PW91 run on ZrTaB2 (P4/mmm), on the lattice of ZrTaC2 finished: density of states within about 0.2 eV of the Fermi energy = 0.293 states/eV per atom, average v_F = 8.091 10⁵ m/s